cementite (iron carbide) (No. 62) by rVV10 → spin moment of iron 1.83 Bohr magnetons
CsSmCdSe₃ (No. 63) by vdW-DF2 (remark: 4f levels left out) → computed direct band gap 1.68 eV [experiment: band gap 2.47 eV (single crystal, (010) face)]
Heusler Ni₂ZrAl by r²SCAN+D4 → spin moment of nickel 0.00 Bohr magnetons
Tl₂SnS₃ (No. 12) by HSE06+D3 → computed direct band gap 1.51 eV [experiment: band gap 1.44 eV (monoclinic)]